Q: What does DFT-PBEsol give for Na5LiO6 (space group R32)?
A: The direction-averaged optical dielectric constant is 2.659, the mean long-wavelength refractive index is 1.631 and the optical birefringence (extraordinary minus ordinary) is 0.153.

Q: What does DFT-PBEsol give for BeCd2S3 (space group P-3m1, trigonal) (remark: doubtful)?
A: The direction-averaged optical dielectric constant is 9.810 and the mean long-wavelength refractive index is 3.132.

Q: What does DFT-r2SCAN give for alpha-RbN3?
A: The direction-averaged optical dielectric constant is 2.460, the mean long-wavelength refractive index is 1.568 and the optical birefringence (extraordinary minus ordinary) is -0.196.

Task: estimate the DFT-r2SCAN result for Cs2I5Cl (space group R-3m, rhombohedral).
Answer: direction-averaged optical dielectric constant 4.199 and mean long-wavelength refractive index 2.049

Q: What does DFT-PBEsol give for Na2YBiTeSe3 (space group Pm, monoclinic)?
A: The direction-averaged optical dielectric constant is 8.478 and the mean long-wavelength refractive index is 2.912.

Task: estimate the r²SCAN+D3(BJ)-ATM result for Li2SrSnSe4 (space group I-42m, tetragonal).
Answer: direction-averaged optical dielectric constant 5.395, mean long-wavelength refractive index 2.323 and optical birefringence (extraordinary minus ordinary) -0.051

Q: What does DFT-PBEsol give for MgSe (space group Cm, monoclinic)?
A: The direction-averaged optical dielectric constant is 4.757 and the mean long-wavelength refractive index is 2.181.
Measurements on MgSe (phase not stated) find a refractive index of 2.44 (at 589 nm). Measurements on MgSe (rock-salt, Fm-3m) find an electronic permittivity of 5.95.

Task: estimate the DFT-PBEsol result for In2Al3As3P2 (space group Imm2, orthorhombic) (at 6 GPa) (remark: doubtful).
Answer: direction-averaged optical dielectric constant 9.863 and mean long-wavelength refractive index 3.141

Task: estimate the DFT-PBEsol result for BaSiCl5F (space group I4mm, tetragonal).
Answer: direction-averaged optical dielectric constant 2.565, mean long-wavelength refractive index 1.601 and optical birefringence (extraordinary minus ordinary) -0.085

Q: What does HLE16 give for InGa2AlO6 (space group R-3, rhombohedral) (+0.75% (0001) biaxial strain)?
A: The direction-averaged optical dielectric constant is 3.409, the mean long-wavelength refractive index is 1.846 and the optical birefringence (extraordinary minus ordinary) is -0.153.

Task: estimate the r²SCAN+D3(BJ) result for RbNa2F3 (space group Immm, orthorhombic).
Answer: direction-averaged optical dielectric constant 1.908 and mean long-wavelength refractive index 1.381

Task: estimate the DFT-r2SCAN result for RbCdF2Br (space group P4mm, tetragonal).
Answer: direction-averaged optical dielectric constant 2.509, mean long-wavelength refractive index 1.584 and optical birefringence (extraordinary minus ordinary) 0.065